Calculated properties

We ran ωB97M-V/SMD//B3LYP-D4 with 12 explicit outer waters and a learned potential's vibrations on the aqueous conversion of C4H5O4⁻ (singlet, protonated at carboxyl O) to C4H5O4⁻ (singlet, closed by a hydrogen bond from an acidic OH to another of its oxygens, protonated at carboxyl O) (ligand, in any protonation state: succinate) (remark: not checked against measurements; unsure by about 10 kJ/mol) and found that its standard Gibbs energy change at 25 °C is 14.0 kJ/mol.

When the aqueous conversion of [VCl2(OH)(H2O)3] (octahedral, triplet) to [VCl2(OH)(H2O)2] (trigonal bipyramidal, triplet) (mass-balanced with liquid-phase water) is calculated with PBE0-D3(BJ)/SMD//B3LYP-D4 with no outer waters (remark: not checked against measurements), the standard Gibbs energy change at 25 °C is 7.7 kJ/mol.

We ran PBE0-D3(BJ)/SMD//B3LYP-D4 with no outer waters on the aqueous conversion of [YF3(H2O)4] (capped octahedral, singlet) to [YF3(H2O)5] (dodecahedral, singlet) (mass-balanced with liquid-phase water) (remark: not checked against measurements) and found that its standard Gibbs energy change at 25 °C is 14.6 kJ/mol.

When the aqueous conversion of [Ge(C4H3O6)(OH)3]²⁻ (trigonal bipyramidal, singlet, ligand bound by 1 alcohol O and 1 carboxyl O, protonated at alcohol O) to [Ge(C4H3O6)(OH)3(H2O)]²⁻ (octahedral, singlet, ligand bound by 1 alcohol O and 1 carboxyl O, protonated at alcohol O) (balanced by liquid water; ligand, in any protonation state: L-tartrate) is calculated with ωB97M-V/SMD//B3LYP-D4 with no outer waters (remark: not checked against measurements), the standard Gibbs energy change at 25 °C is 29.8 kJ/mol.

We ran ωB97M-V/SMD//B3LYP-D4 with no outer waters on the aqueous conversion of [TiCl2(H2O)4]⁺ (octahedral, doublet) to [TiCl2(H2O)5]⁺ (pentagonal bipyramidal, doublet) (mass-balanced with liquid-phase water) (remark: not checked against measurements) and found that its standard Gibbs energy change at 25 °C is 31.3 kJ/mol.

We ran PBE0-D3(BJ)/SMD//B3LYP-D4 with no outer waters on the aqueous conversion of [Cu(C7H5O2)(H2O)2] (T-shaped, singlet, ligand bound by 1 carboxyl O) to [Cu(C7H5O2)(H2O)] (linear, singlet, ligand bound by 1 carboxyl O) (balanced by liquid water; ligand, in any protonation state: benzoate) (remark: not checked against measurements) and found that its standard Gibbs energy change at 25 °C is -3.6 kJ/mol.

We ran ωB97M-V/SMD//B3LYP-D4 with 12 explicit outer waters and a learned potential's vibrations on the aqueous conversion of [In(SO4)2(H2O)4]⁻ (octahedral, singlet, ligand bound by 2 sulfuryl O) to [In(SO4)2(H2O)5]⁻ (pentagonal bipyramidal, singlet, ligand bound by 2 sulfuryl O) (balanced by liquid water; ligand, in any protonation state: sulfate) (remark: not checked against measurements; unsure by about 10 kJ/mol) and found that its standard Gibbs energy change at 25 °C is 21.0 kJ/mol.

We ran PBE0-D3(BJ)/SMD//B3LYP-D4 with no outer waters on the aqueous conversion of [Cu(S2O3)(H2O)3] (square pyramidal, doublet, ligand bound by 1 S and 1 sulfuryl O) to [Cu(S2O3)(H2O)2] (square planar, doublet, ligand bound by 1 S and 1 sulfuryl O) (balanced by liquid water; ligand, in any protonation state: thiosulfate) (remark: not checked against measurements) and found that its standard Gibbs energy change at 25 °C is 6.4 kJ/mol.

We ran r²SCAN-D4/SMD//B3LYP-D4 with no outer waters on the aqueous conversion of [Pb(C3H4N2)(OH)(H2O)2]⁺ (seesaw, singlet, ligand bound by 1 ring N, protonated at ring N) to [Pb(C3H4N2)(OH)]⁺ (bent, singlet, ligand bound by 1 ring N, protonated at ring N) (balanced by liquid water; ligand, in any protonation state: imidazole) (remark: not checked against measurements) and found that its standard Gibbs energy change at 25 °C is 11.2 kJ/mol.

We ran ωB97M-V/SMD//B3LYP-D4 with no outer waters on the aqueous conversion of [Zr(C2O4)2(H2O)4] (square antiprismatic, singlet, ligand bound by 4 carboxyl O) to [Zr(C2O4)2(H2O)3] (capped octahedral, singlet, ligand bound by 4 carboxyl O) (balanced by liquid water; ligand, in any protonation state: oxalate) (remark: not checked against measurements) and found that its standard Gibbs energy change at 25 °C is 12.0 kJ/mol.

When the aqueous conversion of [HfCl(OH)3(H2O)2] (distorted octahedral, singlet) to [HfCl(OH)3(H2O)3] (capped octahedral, singlet) (mass-balanced with liquid-phase water) is calculated with ωB97M-V/SMD//B3LYP-D4 with no outer waters (remark: not checked against measurements), the standard Gibbs energy change at 25 °C is 23.6 kJ/mol.

When the aqueous conversion of [Ta(C2H3O2)(OH)5]⁻ (octahedral, singlet, ligand bound by 1 carboxyl O) to [Ta(C2H3O2)(OH)5]⁻ (pentagonal bipyramidal, singlet, ligand bound by 2 carboxyl O) (ligand, in any protonation state: acetate) is calculated with ωB97M-V/SMD//B3LYP-D4 with no outer waters (remark: not checked against measurements), the standard Gibbs energy change at 25 °C is 3.9 kJ/mol.

When the aqueous conversion of [Cu(C2H3N3)(H2O)2]⁺ (distorted T-shaped, singlet, ligand bound by 1 ring N, protonated at ring N) to [Cu(C2H3N3)(H2O)]⁺ (linear, singlet, ligand bound by 1 ring N, protonated at ring N) (balanced by liquid water; ligand, in any protonation state: 1,2,4-triazole) is calculated with r²SCAN-D4/SMD//B3LYP-D4 with no outer waters (remark: not checked against measurements), the standard Gibbs energy change at 25 °C is 2.4 kJ/mol.

When the aqueous conversion of [HfCl4(H2O)2] (octahedral, singlet) to [HfCl4(H2O)3] (pentagonal bipyramidal, singlet) (mass-balanced with liquid-phase water) is calculated with LC-ωPBE-D3(BJ)/SMD//B3LYP-D4 with no outer waters (remark: not checked against measurements), the standard Gibbs energy change at 25 °C is 18.3 kJ/mol.

When the aqueous conversion of [Ta(C2O4)(OH)4]⁻ (distorted octahedral, singlet, ligand bound by 2 carboxyl O) to [TaO(C2O4)(OH)2(H2O)]⁻ (octahedral, singlet, ligand bound by 2 carboxyl O) (balanced by liquid water; ligand, in any protonation state: oxalate) is calculated with r²SCAN-D4/SMD//B3LYP-D4 with no outer waters (remark: not checked against measurements), the standard Gibbs energy change at 25 °C is 6.1 kJ/mol.

We ran PBE0-D3(BJ)/SMD//B3LYP-D4 with no outer waters on the aqueous conversion of [TiO(C3H2O4)(OH)2]²⁻ (distorted square pyramidal, singlet, ligand bound by 2 carboxyl O) to [TiO(C3H2O4)(OH)2(H2O)]²⁻ (octahedral, singlet, ligand bound by 2 carboxyl O) (balanced by liquid water; ligand, in any protonation state: malonate) (remark: not checked against measurements) and found that its standard Gibbs energy change at 25 °C is 22.1 kJ/mol.

We ran PBE0-D3(BJ)/SMD//B3LYP-D4 with no outer waters on the aqueous conversion of [CuBr(H2O)3] (distorted tetrahedral, singlet) to [CuBr(H2O)2] (T-shaped, singlet) (mass-balanced with liquid-phase water) (remark: not checked against measurements) and found that its standard Gibbs energy change at 25 °C is -12.5 kJ/mol.

When the aqueous conversion of [Mn(NH3)4(H2O)2]²⁺ (octahedral, sextet) to [Mn(NH3)4(H2O)]²⁺ (trigonal bipyramidal, sextet) (mass-balanced with liquid-phase water) is calculated with LC-ωPBE-D3(BJ)/SMD//B3LYP-D4 with no outer waters (remark: not checked against measurements), the standard Gibbs energy change at 25 °C is -2.4 kJ/mol.

When the aqueous conversion of [YCl(OH)(H2O)6]⁺ (dodecahedral, singlet) to [YCl(OH)(H2O)5]⁺ (pentagonal bipyramidal, singlet) (mass-balanced with liquid-phase water) is calculated with ωB97M-V/SMD//B3LYP-D4 with no outer waters (remark: not checked against measurements), the standard Gibbs energy change at 25 °C is 4.4 kJ/mol.

When the aqueous conversion of [Si(C4H4O5)(OH)2(H2O)] (trigonal bipyramidal, singlet, ligand bound by 1 alcohol O and 1 carboxyl O, protonated at carboxyl O) to [Si(C4H4O5)(OH)2] (tetrahedral, singlet, ligand bound by 1 alcohol O and 1 carboxyl O, protonated at carboxyl O) (balanced by liquid water; ligand, in any protonation state: L-malate) is calculated with ωB97M-V/SMD//B3LYP-D4 with no outer waters (remark: not checked against measurements), the standard Gibbs energy change at 25 °C is -3.2 kJ/mol.

When the formation of trigonal bipyramidal [TaO(NH3)(OH)3] (singlet) from distorted octahedral [TaO(NH3)(OH)3(H2O)] (singlet) in water (mass-balanced with liquid-phase water) is calculated with LC-ωPBE-D3(BJ)/SMD//B3LYP-D4 with no outer waters (remark: not checked against measurements), the standard Gibbs energy change at 25 °C is 2.7 kJ/mol.

When the aqueous conversion of [Cu(CH2N5)2(H2O)3] (square pyramidal, doublet, ligand bound by 2 ring N) to [Cu(CH2N5)2(H2O)2] (square planar, doublet, ligand bound by 2 ring N) (balanced by liquid water; ligand, in any protonation state: 5-aminotetrazolate) is calculated with ωB97M-V/SMD//B3LYP-D4 with no outer waters (remark: not checked against measurements), the standard Gibbs energy change at 25 °C is 9.0 kJ/mol.

We ran r²SCAN-D4/SMD//B3LYP-D4 with no outer waters on the aqueous conversion of [Hf(C4H4O6)(H2O)6]²⁺ (square antiprismatic, singlet, ligand bound by 1 alcohol O and 1 carboxyl O, protonated at alcohol O and carboxyl O) to [Hf(C4H4O6)(H2O)5]²⁺ (dodecahedral, singlet, ligand bound by 1 alcohol OH and 2 carboxyl O, protonated at alcohol O and coordinated alcohol O) (balanced by liquid water; ligand, in any protonation state: L-tartrate) (remark: not checked against measurements) and found that its standard Gibbs energy change at 25 °C is 5.0 kJ/mol.

When the aqueous conversion of [Ti(H2NSO3)(OH)3(H2O)2] (octahedral, singlet, ligand bound by 1 amide N) to [Ti(H2NSO3)(OH)3(H2O)2] (octahedral, singlet, ligand bound by 1 sulfuryl O) (ligand, in any protonation state: sulfamate) is calculated with ωB97M-V/SMD//B3LYP-D4 with 12 explicit outer waters and a learned potential's vibrations (remark: not checked against measurements; unsure by about 10 kJ/mol), the standard Gibbs energy change at 25 °C is 5.0 kJ/mol.